First-principles data

| crystal | space group | theory | density ρ [g/cm3] | energy relative to competing phases [meV/atom] | E_coh [eV atom⁻¹] |
|---|---|---|---|---|---|
| AgTaSe3 | Pnma | r²SCAN+rVV10 | 7.10 | 62 | 4.48 |
| BiYO₂Br₂ | P4mm | r²SCAN+rVV10 | 6.64 | 4 | 4.84 |